At the r2SCAN level, V_O near the SiO$_{2}$/4H-SiC(1-100) interface (d = 1.3 Å from interface 1 into a-SiO$_{2}$, local coordination 2 × Si) (remark: one site in one model; a metastable level in HSE06; its rebonding leaves an atom further out short of a bond; not converged with the cell's size; the same calculation in HSE06 missed its lab check) shows an E$_{t}$ − E$_{v}$ (+2/+1), 4H-SiC of 0.21 eV.